First-principles data

- Hf5S8Se2 [C2/m]: rVV10 E$_{form}$ -1.61 eV/atom
- tetragonal La-Rh-Ga compound LaRhGa [P4/nmm, no. 129], substitutional Ge impurity at the Ga site (Ge$_\text{Ga}$), 1 of 8 replaced: DFT-HSE06 D(E) averaged from about 0.4 eV below to about 0.4 eV above E$_F$ 0.543 states/eV per atom
- trigonal TaSn$_4$S$_6$Se$_4$ [P3m1, no. 156]: HSE06+D3(BJ) D(E) averaged from about 0.4 eV below to about 0.4 eV above E$_F$ 0.124 states/eV per atom
- tetragonal Ba-Mg-Au-Ga compound BaMgAu$_2$Ga [I$\bar{4}$m2, no. 119], (100) surface plane, 8.9 Å slab: DFT-r2SCAN nearest-neighbor distance averaged over all atoms 2.785 Å, distance between the top and bottom atomic planes of the slab 6.720 Å, shortest interatomic distance d$_{min}$ 2.602 Å